| Compound | System | Functional | Sn-O Wiberg bond order (bond to the leaving group) | net atomic charge of the tin centre from intrinsic atomic orbitals [e] | Leaving O atom charge (IAO) [e] |
|---|---|---|---|---|---|
| second transition state of Sn-O bond rupture in the wet etching of SnO2 by aqueous HF2⁻ (cluster model Sn(OH)2F-OSn(OH)3) | 3 further explicit waters, etchant at 1 mol/L, a path on which the metal first binds the new group; at this point: Sn-F forms and H transfer | ωB97M-V/SMD//B3LYP-D4 | 0.43 | 2.05 | -0.86 |
| third transition state for Sn–O bond cleavage in Sn(OH)3-OSn(OH)3 (SnO2 cluster model) by H3PO4 in water | no further explicit waters, etchant at 1 mol/L, a path on which the metal first binds the new group; at this point: Sn-O breaks | ωB97M-V/SMD//B3LYP-D4 | 0.34 | 1.98 | -0.84 |